alpha-germanium, carbon–vacancy pair (C_Ge–V_Ge), at the measured lattice, charge -3, spin 1/2, about Cs symmetry, nucleus: Ge with 4 Ge at 2.45 to 2.49 Å, 3.54 Å from the atom with the most spin, mean of 2 alike; HSE; N↑ − N↓ in the atom's Voronoi cell: 0.043 electrons; s-projected spin magnetization within the atom's PAW sphere: 0.005 electrons; p-projected spin magnetization within the atom's PAW sphere: 0.025 electrons; atomic d spin population ρ_d (PAW sphere): 0.001 electrons
transition state for the protolysis reaction SnCl₄ + CH₃CH(CH₃)OH → Sn(CH₃CH(CH₃)O)Cl₃ + HCl in the gas phase, singlet pathway; ωB97X-D3(BJ); d(Sn–Cl) of the breaking bond: 2.87 Å; Sn-Cl Mayer bond order (breaking bond): 0.38; d(H–O) of the breaking bond: 1.34 Å; H-O Mayer bond order (breaking bond): 0.26; length of the forming Sn–O bond: 1.99 Å; Mayer bond index for the forming Sn-O bond: 0.71
Si-O• near SiO₂/Si(001) (model 3), 5.3 Å into the amorphous SiO2 from interface 1, total charge 0, reaction: O-H + H′2 → O-H′ + HH′; RPBE (remark: one path at one site in one model; the products have a lower arrangement; the same calculation in HSE06 missed its lab check); ΔE of the final state (reference: passivated site alone at q = 0 and free H₂): 0.19 eV
bulk solid phase of InF₃ (R-3c), etch reaction InF3(s) + N2H4(g) → InF3(N2H4)(g); r²SCAN+rVV10; overall ΔE per removed atom: 2.04 eV
bare C54-TiSi2(001), C atom (bonded to O and Mo, and to 2 Si and Ti of the surface; one of 2 alike) of intact adsorbed Mo(CO)6, coverage 0.64 per nm²; RPBE ΔSCF on r²SCAN+rVV10 geometries (remark: not checked against measurements; the thin slab distorts; the surface is metastable, as it has a lower form; at best metastable, as a reacted form is lower); C 1s core-level shift (work function of the adsorbate-free surface added) with respect to C bound to O and Mo in gaseous molybdenum hexacarbonyl: -5.18 eV
SiO₂(101) surface (α-cristobalite) bearing 4.9 OH/nm² as single silanols, reaction O-SiH3* + H2O2 → O-SiH2(OH)* + H2O (oxidant's insertion; following O-H* + SiH3(NiPr2) → O-SiH3* + HNiPr2; the grafted Si is bonded to one O of the surface), 1.63 nm² slab cell; RPBE//r²SCAN+rVV10 (remark: not checked against measurements); activation energy with respect to the adsorbed reactant: 0.72 eV
antipolar orthorhombic (Pbca) HfO2 with Al on 6.25% of the cation sites and Nb on 6.25% of the cation sites, clamped to the polar phase's (001) plane at 0% biaxial strain, in its own lowest orientation, one quasi-random Hf28Al2Nb2O64 cell; r²SCAN (remark: not checked against measurements); calculated E_gap (counting any defect levels): 3.46 eV
amorphous In-Ga-Zn oxide (In:Ga:Zn = 1:3:6), Ga atom (bonded to 4 O; 2.89 Å from the defect) at interstitial H (charge -1; as H on metal; nearest metals Zn at 1.6 Å, Zn at 1.7 Å, Zn at 2.8 Å, Zn at 2.8 Å and Ga at 2.9 Å); HSE06 on r²SCAN geometries (remark: such values missed their lab check; a learned potential made the glass; usually not the lowest form at this charge; includes a lasting rearrangement of the glass); ⁷¹Ga quadrupolar coupling constant C_Q: -12.0 MHz
hydroxylated α-Al₂O₃(0001) (15.3 bridging OH/nm²), band of the O-H stretch of hydrogen-bonded OH bonded to two Al (2 modes per cell) at the reacting site before the step O-H* + Ru(EtCp)2 → O-Ru(EtCp)* + EtCpH, lateral cell size 1.4 nm²; rev-vdW-DF2; ⟨d⟩ of the stretching bonds: 0.986 Å
adsorbed palladium cluster of 5 atoms on clean GaAs(110), energetically preferred flat adsorption geometry; r²SCAN+rVV10 (remark: an atom lies within the surface; the flat form isn't level); minimum intra-cluster Pd-Pd bond length: 2.65 Å; min. distance to a surface arsenic atom: 2.36 Å; Q_Bader of the cluster: -1.11 e; m_s of the cluster (Hirshfeld, net): 0.0 μ_B; binding energy of the cluster to the surface, relative to the free cluster in the same frozen geometry (positive if bound): 12.61 eV
amorphous In-Zn oxide (In:Zn = 1:2), Zn atom (bonded to 4 O at 1.90 to 2.05 Å), defect-free, quenched sample 6; r²SCAN with semicore states (remark: such values missed their lab check; a learned potential made the glass); ⁶⁷Zn quadrupole coupling constant (C_Q): -20.9 MHz
TS1 for cleavage of the Si–N bond of Si(NH₂)₂(OH)–NHSiH₃ (silicon nitride cluster model) by aqueous H₃PO₄, 2 further explicit waters, etchant at 1 mol/L, associative path; at this point: Si-O forms and H transfer; B3LYP-D4/C-PCM; interatomic distance r(Si-N) for the bond to the departing group: 1.693 Å; imag. freq. (abs. value): 90 1/cm; length of the forming Si–O bond: 2.452 Å; angle between the incoming and leaving groups at the reaction center: 77 degrees
luzonite Ga₃AlAs₄ (P4̄3m), substitutional indium on the gallium site (In_Ga), alloy with ordered site occupancies; r²SCAN; QTAIM charge of the In atom with the defect in the 0 charge state: 0.83 e
copper (Fm3̄m), dissolved Cd; PBEsol on r²SCAN geometries (remark: the same calculation in r2SCAN missed its lab check on differences between solutes); activation energy for vacancy-mediated diffusion at equilibrium, referenced to the most stable site: 1.82 eV
amorphous Ga2O3, Ga atom (with a share of the trapped electrons; neighbours O at 1.88, 1.97, 1.97 and 2.19 Å; nearest metal Ga at 2.41 Å; 3.28 Å from the defect) at interstitial H (charge -1; as a hydroxyl; nearest metals Ga at 2.4 Å, Ga at 2.5 Å, Ga at 2.7 Å, Ga at 3.3 Å and Ga at 3.3 Å); HSE06 ΔSCF on r²SCAN geometries (remark: not checked against measurements; a learned potential made the glass; metals trap two of the electrons; includes a lasting rearrangement of the glass; without the cell's charged background, about 0.2 eV higher per unit of positive charge); Ga 2p XPS binding energy shift vs. the mean over Ga atoms in the defect-free film: -0.89 eV
SiH₄* → SiH₃* + H* on F-precovered, Si-terminated tetragonal MoSi₂(112) (9.7 F/nm²), simulation cell of 1.24 nm² in the surface plane; r²SCAN+rVV10//rev-vdW-DF2 (remark: the same calculation in rev-vdW-DF2 missed its lab check on clean surfaces' barriers; the barrier may be too high, as the path starts above the reactants' lowest state; the surface itself rearranges; the layer rearranges into a higher form than its reference, and a lower one may exist; may include a further rebuilding of the surface); TS energy vs. gas-phase reactant: 0.74 eV; coverage-induced shift of the transition-state energy from its clean-surface value, both relative to the gas phase: 0.58 eV